{"compound": "NaCdAs (sodium cadmium arsenide)", "space_group": "#216", "system": "(110) surface plane, 18.4 Å thick layer", "method": "hybrid DFT (HSE06)", "theoretical band gap [eV]": 0.56}
{"compound": "AgZnAsO4", "space_group": "#82", "system": "(100) surface plane, 12.4 Å thick layer", "method": "HISS+SOC", "theoretical band gap [eV]": 3.65}
{"compound": "Ga2AsSb", "space_group": "#31", "method": "hybrid DFT (HSE06)", "theoretical band gap [eV]": 0.61, "expt.": "GaAs0.5Sb0.5 (alloy, F-43m): band gap = 0.81 eV"}
{"compound": "TiMoC", "system": "(11-20) film, about 8 Å thick, with Zr for the outermost Ti", "method": "hybrid DFT (HSE06)", "theoretical band gap [eV]": 0.00}
{"compound": "Mg2BN2Br", "space_group": "C2/c", "method": "DFT-LDA", "theoretical band gap [eV]": 3.41}
{"compound": "Y2NiF8 (yttrium nickel fluoride)", "space_group": "#12", "method": "hybrid DFT (HSE06)", "theoretical band gap [eV]": 6.25}
{"compound": "BaSr2Ga2Si2 (barium strontium gallium silicide)", "space_group": "#71", "system": "(010) surface plane, 12.1 Å thick layer", "method": "HSE12s", "theoretical band gap [eV]": 0.00}
{"compound": "LiH4AsCO3", "space_group": "#14", "method": "HSE06+D3", "theoretical band gap [eV]": 6.34}
{"compound": "intermetallic Pt5Cu3", "space_group": "#166", "method": "DFT (PBEsol)", "theoretical band gap [eV]": 0.00}
{"compound": "BaAu3Si (barium gold silicide)", "space_group": "#160", "system": "(11-20) surface plane, 13.5 Å thick layer", "method": "DFT (PBEsol)", "theoretical band gap [eV]": 0.00}
{"compound": "SrLaSi4 (strontium lanthanum silicide)", "space_group": "#119", "method": "DFT (PBEsol)", "theoretical band gap [eV]": 0.00}
{"compound": "MgCd2ZnTe4", "space_group": "Cm", "method": "DFT (PBEsol)", "theoretical band gap [eV]": 1.02}